alpha-tin
functional: GFN1-xTB (tight binding)
energy referenced to the white-tin (A5) structure: 642.6 meV per atom